DFT results

r²SCAN gives titanium at the indium position (TiIn) in InP (net magnetization 0 μB (q = +1), 1 μB (q = 0)) (remark: such energies were too low in their lab check) a vertical optical emission energy, conduction band to defect, charge +1 before capture of 0.23 eV, a vertical optical transition energy for electron ionization at q = 0 of 0.52 eV, a vertical photoluminescence energy for hole capture at charge 0 of 0.51 eV and a vertical photoionisation energy for hole release from charge state +1 of 0.80 eV.
HISS gives germanium at the lanthanum position (GeLa) in A-La2O3 (net magnetization 1 μB (q = -2), 0 μB (q = -3)) (remark: one charge is never the lowest (negative U); it has rearranged away from the named sites; the host also self-traps holes; such values missed their lab check) a vertical photoluminescence energy for hole capture at charge -3 of 3.85 eV and a vertical photoionisation energy for hole release from charge state -2 of 5.80 eV.
DD-r2SCAN predicts that a hydrogen–manganese defect pair (H_i–Mn_Ga) in GaN (net magnetization 4 μB (q = +1), 5 μB (q = 0)) (remark: such values missed their lab check) has a vertical optical emission energy, conduction band to defect, charge +1 before capture of 1.69 eV, a vertical optical transition energy for electron ionization at q = 0 of 3.12 eV, a vertical photoluminescence energy for hole capture at charge 0 of 0.57 eV and a vertical photoionisation energy for hole release from charge state +1 of 2.00 eV.
HSE gives iridium at the aluminum position (IrAl) in AlN (net magnetization 0 μB (q = +2), 1 μB (q = +1)) (remark: such energies were too low in their lab check) a vertical optical emission energy, conduction band to defect, charge +2 before capture of 3.24 eV, a vertical optical transition energy for electron ionization at q = +1 of 4.75 eV, a vertical photoluminescence energy for hole capture at charge +1 of 0.84 eV and a vertical photoionisation energy for hole release from charge state +2 of 2.36 eV.